DFT results

Compound, Symmetry, Case, Method, Remark, Formation energy [eV]
HfTiSi4, "F222, no. 22", "neutral Si vacancy (V_Si) (14-fold site), 36-atom cell, from the pure elements", DFT (r2SCAN), -, 2.15
2H-tungsten diselenide, -, "neutral Li interstitial (Li_i), 24-atom cell, Se-rich", rev-vdW-DF2, -, -0.05
molybdenum(VI) oxide-II, "P2_1/m, no. 11", "neutral Mo vacancy (V_Mo), 32-atom cell, O-rich", rVV10, -, 2.43
GeSi3, "R3m, no. 160", "neutral Si vacancy (V_Si) (next to 1 Ge and 3 Si), 28-atom cell, Ge-rich", DFT (LDA), doubtful: it includes the strain energy of another functional's geometry, 3.68
GeSi4, "Cm, no. 8", "neutral Ge vacancy (V_Ge) (site 1 of 2), 30-atom cell, Ge-rich", SevenNet-0 (machine-learned potential), -, 2.27
WSn3S8, "R-3m, no. 166", "neutral H interstitial (H_i), 24-atom cell, from the pure elements", DFT (PBE), -, -0.38
Co2ZrSi2, "I4/mmm, no. 139", "neutral Co vacancy (V_Co), 25-atom cell, from the pure elements", DFT (PBE), doubtful: it includes the strain energy of another functional's geometry, 1.34
CuAgIn2S4, "P-4m2, no. 115", "neutral antisite In on the Cu sublattice (In_Cu), 32-atom cell, from the pure elements", DFT (LDA), doubtful: it includes the strain energy of another functional's geometry, 1.37
Ta2NbC3, "P-3m1, no. 164", "neutral Nb vacancy (V_Nb), 24-atom cell, from the pure elements", PET-OMat-S (machine-learned potential), -, 3.76
Sn2GeSiO8, "Cmmm, no. 65", "neutral O vacancy (V_O) (next to 1 Ge and 2 Sn), 24-atom cell, from the pure elements", DFT (PBEsol), -, 3.94
Mg3CdF8, "Pmmm, no. 47", "neutral H interstitial (H_i), 36-atom cell, from the pure elements", DFT (PBE), doubtful: it includes the strain energy of another functional's geometry, 2.49
WMoN2, "P3m1, no. 156", "neutral Mo vacancy (V_Mo) (site 1 of 2), 32-atom cell, from the pure elements", DFT (PBE), -, 0.42